rhombohedral Ga$_{2}$MgSe$_{2}$S$_{2}$ in R-3m, temp. 600 K; r²SCAN+rVV10; a-axis κ$_{ph}$ within one 100 nm crystallite: 6.0 W/mK; lattice thermal conductivity κ$_{L}$ of an individual 100 nm crystallite along the b axis: 6.0 W/mK; c-axis lattice thermal conductivity of a single 100 nm grain: 0.59 W/mK
monoclinic VTa$_{2}$Mg$_{2}$O$_{8}$ in C2/c, temp. 600 K; r²SCAN+U; a-axis κ$_{ph}$ within one 100 nm crystallite: 1.9 W/mK; lattice thermal conductivity κ$_{L}$ of an individual 100 nm crystallite along the b axis: 2.5 W/mK; c-axis lattice thermal conductivity of a single 100 nm grain: 3.0 W/mK
rhombohedral WCrF$_{6}$ in R-3, temp. 300 K; r²SCAN+U; a-axis κ$_{ph}$ within one 100 nm crystallite: 5.7 W/mK; lattice thermal conductivity κ$_{L}$ of an individual 100 nm crystallite along the b axis: 5.7 W/mK; c-axis lattice thermal conductivity of a single 100 nm grain: 7.5 W/mK
tetragonal AlGaCu$_{2}$Te$_{4}$ in I-4, temp. 600 K; r²SCAN+rVV10; a-axis κ$_{ph}$ within one 100 nm crystallite: 2.7 W/mK; lattice thermal conductivity κ$_{L}$ of an individual 100 nm crystallite along the b axis: 2.7 W/mK; c-axis lattice thermal conductivity of a single 100 nm grain: 2.5 W/mK